Simulation summary

formula	case	method	remark	result
V_O near the a-HfO$_2$/a-Al$_2$O$_3$ interface	0.9 Å into the amorphous HfO2 from interface 1	HSE06	one site in one model; a metastable level; a nearby site is lower; a lower state of another sort isn't counted; this method missed its lab check	transition level above valence band of amorphous HfO2 (+1/0) 3.15 eV
missing O atom with 2 H atoms added, near the boundary of amorphous HfO$_2$ on amorphous SiO$_2$	5.5 Å into the amorphous HfO2 from interface 1	HSE06	one site in one model; the passivant doesn't stay bonded at the defect; this method missed its lab check	transition level above valence band of amorphous HfO2 (+4/+2) 2.93 eV
an O vacancy near the interface of amorphous HfO2 on monolayer WSe2	6.3 Å into the amorphous HfO2 from interface 1, at a site bonded to 3 Hf	HSE06+D3(BJ)	one site in one model; one charge is only metastable; the glass itself may hold the carrier; a nearby site is lower; a lower state of another sort isn't counted; includes a wider rearrangement of the stack; not converged with the cell's size; a lower structure may be missing; this method missed its lab check	transition level above valence band of amorphous HfO2 (+2/0) 4.50 eV; transition level below conduction band of amorphous HfO2 (+2/0) 1.05 eV
H_i near HfO$_2$/In-terminated InAs(001)	1.3 Å into the InAs from interface 1, the upper cation-terminated (001) face of InAs against HfO2, bonded to 1 O at charge +1, bonded to 1 O at charge -1	HSE06	one site in one model; one charge is only metastable; the H stays a proton, with its electrons on the stack's own atoms; its depth differs with its charge; this method missed its lab check	transition level above valence band of amorphous HfO2 (0/-1) 1.88 eV; transition level below conduction band of amorphous HfO2 (0/-1) 3.68 eV